With detailed balance with unit sticking on r2SCAN+rVV10//rev-vdW-DF2, we obtain for C2H2/Mo5Si3(110) (Si-terminated) (remark: the same calculation in rev-vdW-DF2 missed its lab check on binding energies) a log10 of the desorption rate constant in s⁻¹ at 200 °C of -13.3, a log10 of the desorption rate constant in s⁻¹ at 300 °C of -7.9 and a log10 of the desorption rate constant in s⁻¹ at 400 °C of -4.2. With transition-state theory on PBE0-D3(BJ) with Lindemann falloff, we obtain for the gas-phase reaction Ta(CH3O)5 → Ta(CH3O)3(HCHO) + CH3OH (remark: the same calculation in ωB97M-V missed its lab check on main-group rates; the saddle lies below the separated products) a log10 k (s⁻¹) at 300 °C in 100 Pa N2 of -4.4. Calculations on H on Te's site in 2H-MoTe2 (P63/mmc) with DD-RSH-CAM (remark: this method missed its lab check on levels) yield a ZPL position for hole capture by a center of charge -1 of 0.66 eV, a reorganisation energy λ for hole capture by a centre of charge -1 of 0.12 eV, a mean phonon energy ħω for hole capture at q = -1 of 26 meV, a Huang–Rhys factor S (lower bound, hole capture, q = -1) of 4.6, a classical energy barrier for hole capture by multiphonon emission at charge -1 of 0.60 eV and a photoluminescence peak energy for radiative recombination of a valence-band hole with the defect in charge state -1 of 0.54 eV. With scalar-relativistic Hartree-Fock, we obtain for the Ne + Hf system (two neutral atoms in free space) (lowest electronic state found, classical scattering by the repulsive part of the potential, by centre-of-mass energy) (remark: not checked against measurements) a momentum-transport cross section for collisions at 100 eV of 3.30 Å², a momentum-transport cross section for collisions at 300 eV of 1.94 Å², a momentum-transport cross section for collisions at 1000 eV of 1.02 Å² and a momentum-transport cross section for collisions at 3000 eV of 0.504 Å².